First-principles data

[r²SCAN+U] BaFe2(SeO3)4 in P2/c, at 300 K: phonon thermal conductivity = 1.4 W/m-K, lattice thermal conductivity without isotope scattering = 1.4 W/m-K, lattice thermal conductivity κL for 100 nm grains = 1.2 W/m-K, lattice thermal diffusivity αL = 0.65 mm²/s, isochoric heat capacity per unit volume = 2.14 MJ/(m³ K), heat-capacity-weighted anharmonic linewidth (% of frequency) = 3.1
[DFT-r2SCAN] Cu2NaO2 in Pnma, temperature: 300 K: κL along a = 7.1 W/m-K, LTC along the b-axis = 16 W/m-K, κL,c = 2.9 W/m-K
[r²SCAN+U+rVV10] FeBr3 in R-3, temperature: 300 K: phonon thermal conductivity = 2.3 W/m-K, lattice thermal conductivity without isotope scattering = 2.3 W/m-K, lattice thermal conductivity κL for 100 nm grains = 1.8 W/m-K, lattice thermal diffusivity αL = 1.6 mm²/s, isochoric heat capacity per unit volume = 1.45 MJ/(m³ K), heat-capacity-weighted anharmonic linewidth (% of frequency) = 2.3
[r²SCAN+rVV10] MnCs2Se2 in Ibam, temperature: 300 K: phonon thermal conductivity = 0.79 W/m-K, lattice thermal conductivity without isotope scattering = 0.80 W/m-K, lattice thermal conductivity κL for 100 nm grains = 0.68 W/m-K, lattice thermal diffusivity αL = 0.70 mm²/s, isochoric heat capacity per unit volume = 1.13 MJ/(m³ K), heat-capacity-weighted anharmonic linewidth (% of frequency) = 3.8
[r²SCAN+rVV10] HgZnTe2 in Cm, at 300 K: phonon thermal conductivity = 0.99 W/m-K, lattice thermal conductivity without isotope scattering = 1.0 W/m-K, lattice thermal conductivity κL for 100 nm grains = 0.72 W/m-K, lattice thermal diffusivity αL = 0.77 mm²/s, isochoric heat capacity per unit volume = 1.29 MJ/(m³ K), heat-capacity-weighted anharmonic linewidth (% of frequency) = 4.4
[r²SCAN+rVV10] Mo3WSe4S4 in P3m1, temperature: 600 K: phonon thermal conductivity = 23 W/m-K, lattice thermal conductivity without isotope scattering = 25 W/m-K, lattice thermal conductivity κL for 100 nm grains = 14 W/m-K, lattice thermal diffusivity αL = 11 mm²/s, isochoric heat capacity per unit volume = 2.07 MJ/(m³ K), heat-capacity-weighted anharmonic linewidth (% of frequency) = 0.50
[DFT-r2SCAN] HfCr2S4 in C2/m, temperature: 600 K (remark: metallic, and in good metals electrons carry most of the heat; the lattice part leaves out scattering by electrons, so may be too high): phonon thermal conductivity = 1.6 W/m-K, lattice thermal conductivity without isotope scattering = 1.6 W/m-K, lattice thermal conductivity κL for 100 nm grains = 1.3 W/m-K, lattice thermal diffusivity αL = 0.72 mm²/s, isochoric heat capacity per unit volume = 2.19 MJ/(m³ K), heat-capacity-weighted anharmonic linewidth (% of frequency) = 6.2
[r²SCAN+rVV10] MnTb7I12 in R-3, temperature: 300 K: phonon thermal conductivity = 0.66 W/m-K, lattice thermal conductivity without isotope scattering = 0.66 W/m-K, lattice thermal conductivity κL for 100 nm grains = 0.50 W/m-K, lattice thermal diffusivity αL = 0.59 mm²/s, isochoric heat capacity per unit volume = 1.11 MJ/(m³ K), heat-capacity-weighted anharmonic linewidth (% of frequency) = 2.1
[DFT-r2SCAN] Cu2Li2TeO6 in C2/m, temperature: 300 K: phonon thermal conductivity = 6.5 W/m-K, lattice thermal conductivity without isotope scattering = 6.5 W/m-K, lattice thermal conductivity κL for 100 nm grains = 4.4 W/m-K, lattice thermal diffusivity αL = 2.2 mm²/s, isochoric heat capacity per unit volume = 2.96 MJ/(m³ K), heat-capacity-weighted anharmonic linewidth (% of frequency) = 3.6
[DFT-r2SCAN] CuCsO2 in Cmcm, temperature: 300 K: κL along a = 1.1 W/m-K, LTC along the b-axis = 1.1 W/m-K, κL,c = 12 W/m-K
[DFT-r2SCAN] SnHfO4 in I4_1md, temperature: 600 K: phonon thermal conductivity = 9.2 W/m-K, lattice thermal conductivity without isotope scattering = 9.3 W/m-K, lattice thermal conductivity κL for 100 nm grains = 6.4 W/m-K, lattice thermal diffusivity αL = 3.0 mm²/s, isochoric heat capacity per unit volume = 3.10 MJ/(m³ K), heat-capacity-weighted anharmonic linewidth (% of frequency) = 2.8
[r²SCAN+U] FeBi3O7 in P2_1, temperature: 300 K: phonon thermal conductivity = 1.9 W/m-K, lattice thermal conductivity without isotope scattering = 1.9 W/m-K, lattice thermal conductivity κL for 100 nm grains = 1.4 W/m-K, lattice thermal diffusivity αL = 0.76 mm²/s, isochoric heat capacity per unit volume = 2.47 MJ/(m³ K), heat-capacity-weighted anharmonic linewidth (% of frequency) = 3.5
[DFT-r2SCAN] La2MgTiO6 in P21/c, at 600 K: κL along a = 2.6 W/m-K, LTC along the b-axis = 2.2 W/m-K, κL,c = 2.6 W/m-K
[r²SCAN+U] Cr4OF11 in C2, temperature: 300 K: phonon thermal conductivity = 13 W/m-K, lattice thermal conductivity without isotope scattering = 13 W/m-K, lattice thermal conductivity κL for 100 nm grains = 9.1 W/m-K, lattice thermal diffusivity αL = 4.7 mm²/s, isochoric heat capacity per unit volume = 2.86 MJ/(m³ K), heat-capacity-weighted anharmonic linewidth (% of frequency) = 1.4
[r²SCAN+rVV10] Mn2GeSe4 in I-42m, temperature: 300 K: κL along a = 2.8 W/m-K, LTC along the b-axis = 2.8 W/m-K, κL,c = 5.2 W/m-K
[r²SCAN+U] Co2O3 in Pbca, temperature: 300 K: κL along a = 71 W/m-K, LTC along the b-axis = 63 W/m-K, κL,c = 49 W/m-K